[r2SCAN+rVV10] O-vacancy defect close to the Al2O3 (amorphous)/SnO(001) heterointerface, 3.8 Å from interface 2 in a-Al2O3, coordinated by 3 Al (remark: one site in one model; shallow levels aren't counted): q (E_VBM ≤ E_F ≤ E_CBM, SnO) = 0.00 e
[r2SCAN ΔSCF] gallium zinc oxide (amorphous, 1 Ga per 2 Zn), O atom (of a hydroxyl; neighbours Ga at 1.88 Å (which has 4 O), Zn at 1.96 Å (4 O); H at 0.993 Å; 0.99 Å from the defect) at interstitial H (charge +1; as a hydroxyl; nearest metals Zn at 2.4 Å, Ga at 2.4 Å, Zn at 2.5 Å, Zn at 2.7 Å and Ga at 2.9 Å) (remark: a learned potential made the glass; without the cell's charged background, about 0.2 eV higher per unit of positive charge): O 1s core-level binding energy shift relative to the O average in the defect-free film = 0.97 eV
[HSE06 ΔSCF on r2SCAN geometries] alpha-Ge, C(Ge)-In(Ge) associate, at the measured lattice, charge -1, atom: Ge with 1 C at 2.05 Å and 3 Ge at 2.48 to 2.51 Å, 2.1 Å from the defect (remark: such values missed their lab check; one k-point can split like atoms by about 0.3 eV): binding-energy shift of the Ge 2p photoemission peak from its position in the defect-free material = 0.12 eV
[r2SCAN ΔSCF on HSE06 geometries] HfO2/SiO2 on Si0.75Ge0.25(001) pseudomorphically strained to Si, O atom (bonded to 2 Si at 1.65 to 1.66 Å with an angle of 142°; 2.1 Å from the defect's centre; 0.1 Å into the Si0.75Ge0.25 from the Si0.75Ge0.25/SiO2 interface at the channel's upper face) at a Si dangling bond (backed by one Ge, one O and one Si) with added F (charge 0; 0.2 Å into the Si0.75Ge0.25 from the Si0.75Ge0.25/SiO2 interface at the channel's upper face) in a stack (remark: atoms' shifts narrowly missed their lab check; one small model of the interface; the alloy is an ordered stand-in): O 1s BE shift vs. the same atom without the defect = 0.17 eV
[r2SCAN+rVV10] rock salt GaN with Li on 12.5% of the cation sites and Ti on 25% of the cation sites, stress-free, one quasi-random Ga30Ti12Li6N48 cell (remark: this method missed its lab check): relative energy with respect to the wurtzite phase = 355.4 meV per formula unit
[HSE06] Si dangling bond (backed by three C) with added O near the interface of nitrided SiO2 on the polar faces of 4H-SiC, 0.7 Å into 4H-SiC from interface 1, Si face (0001) of 4H-SiC against nitrided SiO2 (remark: one site in one model; shallow levels aren't counted; a lower structure may be missing; the passivant also bonds to other atoms): q (stable for all E_F in the 4H-SiC gap) = -1 e
[PW6B95-D3(BJ)//ωB97X-D3(BJ)] gas-phase protolysis RuCp2 + CH3CH2OH → Ru(CH3CH2O)Cp + CpH (remark: the same calculation in ωB97M-V missed its lab check on activation energies; the saddle lies below the separated products): enthalpy of activation at 298 K (singlet pathway, from separated reactants) = 205.8 kJ/mol
[r2SCAN+rVV10] amorphous GeSe, reaction Ge-Se + NH3 → Ge-NH2 + H-Se of one molecule with one Ge-Se bond, at one 2.4 Å bond picked as typical, with the attacked Ge bonded to 4 Se, and the leaving Se to 2 Ge at an angle of 98° to the bond, with the molecule beside it, before it reacts (remark: a learned potential made the glass; other bonds change too): interatomic distance from the attacked Ge center to the leaving-group Se = 2.41 Å, internuclear distance r between the attacked germanium and the nitrogen of the attacking molecule = 3.53 Å, distance between the N of the molecule and the transferred H = 1.02 Å, r(leaving Se···transferred H) = 3.20 Å
[PBEsol on r2SCAN+rVV10 geometries] a shorted capacitor of tetragonal (P4mm) PbZr0.5Ti0.5O3 (001) between Al(001) electrodes, 16 cation planes thick, ending in (Zr,Ti)O2 below and PbO above, ordered alloy, fcc Al strained to fit the film, abrupt single-domain model, polarized away from the top interface (remark: the same calculation in HSE06 missed its lab check): Φ_n (P pointing away from the interface) = 1.01 eV, n-type SBH (polarization into the interface) = 0.45 eV, p-type Schottky barrier with polarisation pointing away from the interface = 1.39 eV, hole barrier height for polarization directed toward the interface = 1.95 eV
[LDA] bilayer of α-In2Se3-type Ga2Te3 (fourfold side up) on α-In2Se3-type Ga2Te3 (fourfold side down) in AbBcA BcAaB stacking, sites labeled bottom to top, uppercase for anions and lowercase for cations (remark: not checked against measurements; rough, as the gap is nearly or fully closed; a layer's own planes slip at some shifts, so it may keep its form only by symmetry): interlayer distance between facing atomic planes = 2.807 Å, ω_shear (rigid layers) = 16.8 cm-1, wavenumber of the rigid-layer breathing mode = 21.8 cm-1
[r2SCAN+rVV10] Cl substituted for Ni at the coincidence interface of bilayer graphene on Pnma NiSi(010), 1 solute atom/1.13 nm², supercell matching 4:21 surface cells, rotation θ = 12.6°, ε(graphene) = 2.4%, 1% (remark: not checked against measurements; an idealized interface, with no sites tried inside the graphene; the solute relaxes over 1 Å off that site): minimum segregation energy over all sites, relative to a substitutional site in bulk NiSi (negative if bound) = -5.73 eV
[HSE06] 3C-SiC [F-43m], Au on Si's site, net spin 2 μB at charge -1 and 1 μB at charge -2 (remark: the spin is unsure; such values missed their lab check): luminescence band width at 0 K for capture of a hole by the defect with charge -2 = 0.29 eV